Formula & Symmetry & Theory & Atomic volume [Å³ per atom] \\
\hline
Al$_5$N$_2$PAs$_2$ & Imm2 & DFT (PBEsol) & 16.3 \\